DFT results

Within MACE-MPA-0 (machine-learned potential), tetragonal CdVO₃ (space group P4mm, #99) is found to have a lowest Γ-point phonon frequency excluding acoustic modes (imaginary reported as negative) of 70.46 cm-1.

Within GGA-PBE, orthorhombic Pb₂SSe (space group Pmm2, #25) is found to have a lowest Γ-point phonon frequency excluding acoustic modes (imaginary reported as negative) of -36.59 cm-1.

trigonal In₃ScAl₂N₆ (space group P31m, #157) (-2.4% uniaxial deformation along [11-20]) was studied in r²SCAN, where its lowest Γ-point phonon frequency excluding acoustic modes (imaginary reported as negative) equals 133.4 cm-1, its average high-frequency dielectric constant equals 5.809 and its long-wavelength refractive index n∞ averaged over polarisation directions equals 2.410.

hexagonal Be (space group P6₃/mmc, #194) (biaxially strained by -1.6% in the (0001) plane) was studied in GGA-PBEsol, where its lowest Γ-point phonon frequency excluding acoustic modes (imaginary reported as negative) equals 477.8 cm-1.

B2 CoAl (space group Pm-3m) (-1% uniaxial strain along [111]) was studied in MACE-MPA-0 (machine-learned potential), where its lowest Γ-point phonon frequency excluding acoustic modes (imaginary reported as negative) equals 289.2 cm-1.

Within MACE-MPA-0 (machine-learned potential), orthorhombic ScTaO₄ (space group Cmmm, #65) (constrained to the YTaO₄ lattice) is found to have a lowest Γ-point phonon frequency excluding acoustic modes (imaginary reported as negative) of -141.2 cm-1.

orthorhombic PdNiB₂ (space group Pmn2₁, #31) was studied in PET-OMat-S (machine-learned potential), where its lowest Γ-point phonon frequency excluding acoustic modes (imaginary reported as negative) equals 115.1 cm-1.

SrZrN2 (space group R-3m) (-1.6% biaxial strain in the (0001) plane) was studied in BLYP, where its lowest Γ-point phonon frequency excluding acoustic modes (imaginary reported as negative) equals 58.77 cm-1.

orthorhombic AsTaO₄ (space group Cmmm, #65) (constrained to the SbTaO₄ lattice) was studied in GGA-PBEsol, where its lowest Γ-point phonon frequency excluding acoustic modes (imaginary reported as negative) equals -270.9 cm-1 and its average high-frequency dielectric constant equals 8.144.

Within PET-OMAD-S (machine-learned potential), MgGeN2 (space group P3m1) (+2% biaxial strain in the (0001) plane) is found to have a lowest Γ-point phonon frequency excluding acoustic modes (imaginary reported as negative) of 166.5 cm-1.

hexagonal Mn₆AlBSb (space group P-6, #174) was studied in PET-OMat-S (machine-learned potential), where its lowest Γ-point phonon frequency excluding acoustic modes (imaginary reported as negative) equals 98.57 cm-1.

Within PET-OMat-S (machine-learned potential), PdAu5Sn2 (space group Pmm2) is found to have a lowest Γ-point phonon frequency excluding acoustic modes (imaginary reported as negative) of 15.92 cm-1.

Within EAM (force field), orthorhombic NiCu₂Al (space group Cmmm, #65) (remark: doubtful: it relaxed to a cell whose proportions differ from the given one's by over 8%) is found to have a lowest Γ-point phonon frequency excluding acoustic modes (imaginary reported as negative) of 67.59 cm-1.

Within PET-OMat-S (machine-learned potential), orthorhombic Mg₃Cd₂Zn₃Te₈ (space group Cmm2, #35) is found to have a lowest Γ-point phonon frequency excluding acoustic modes (imaginary reported as negative) of 36.72 cm-1.

Within PBE+D3(BJ), α-AlAsO₄ is found to have a lowest Γ-point phonon frequency excluding acoustic modes (imaginary reported as negative) of 50.40 cm-1.

CuPt-ordered GaAlAs2 (space group R3m) (at 0.5 GPa) was studied in r²SCAN, where its lowest Γ-point phonon frequency excluding acoustic modes (imaginary reported as negative) equals 68.93 cm-1.